{"compound": "atomic Cl on the TiN(100) surface", "system": "1.4 Cl atoms/nm², most stable site", "method": "rev-vdW-DF2", "height of Cl relative to the top atomic plane of the clean surface [Å]": 2.41, "distance from the chlorine atom to its nearest titanium neighbor [Å]": 2.36, "QTAIM charge of Cl [e]": -0.65}